crystal & method & remark & reaction energy relative to isolated adsorbed species, without coadsorbate interactions [eV] \\
\hline
dissociation of adsorbed PF$_2$O into adsorbed PFO and F on Rh(111) & RPBE//rev-vdW-DF2 & not checked against measurements & 0.69 \\
the reaction NCCN* → 2 CN* on Mo(110) & RPBE//rev-vdW-DF2 & not checked against measurements & -1.10 \\